Compound	Symmetry	Case	Functional	Remark	Result
polar orthorhombic (Pca21) Hf0.5Zr0.5O2 with Gd on 6.25% of the cation sites and compensating vacancies on 1.56% of the O sites	-	(001) film at +2% biaxial strain, one quasi-random Hf15Zr15Gd2O63 cell, single domain, axis 1 the long one and 3 along the polarization as counted from fluorite	r2SCAN+rVV10	-	clamped-ion contribution to the piezoelectric constant e33 0.55 C/m²; internal-strain term of e33 -2.62 C/m²; clamped-ion C33 408 GPa
zinc blende GaP	F-43m	S substitutional on P (S_{P}), 1×10²⁰ cm⁻³ of defects in the +1 charge state, neglecting phonon-carrier scattering	r2SCAN + T-matrix and Boltzmann transport	this method missed its lab check on dopants that give free carriers	κ_lat at 300 K with the defects modeled as pure mass disorder 104 W/(m·K)
α-quartz SiO2(0001) with 9.7 geminal silanols per nm²	-	N atom (in C12H33HfN4; bonded to H, 2 C and Hf; donating an H bond to O) of reacted Hf(NEtMe)4 (turned into C12H33HfN4 (with H from the slab, on O)), coverage 0.70 per nm²	r2SCAN on r2SCAN+rVV10 geometries	other products may be lower	N Bader charge (ground state) -1.21 e; Bader atomic charge q(N) in the core-hole final state, hole charge counted -1.22 e; core-hole-induced increase in the adsorbate's Bader electron count (overestimates CT) 0.08
fully passivated Ge(100)-2×1 with one OH on each dimer atom along one side of the row and one H on each along the other	-	band of the umbrella of CH3 bonded to N (6 modes per cell) at the reacting site after the step O-H* + Hf(NMe2)4 → O-Hf(NMe2)3* + HNMe2, slab model with a cell area of 1.3 nm²	r2SCAN+rVV10	the product may have lower forms	lowest harmonic normal-mode frequency within the band 1421 cm^-1; harmonic wavenumber of the highest mode in the band 1456 cm^-1